With DFT-PBEsol, we obtain for Li2CaZnSb2 in P-4m2 (remark: without LO-TO splitting) a highest Γ-point phonon frequency of 350 cm-1.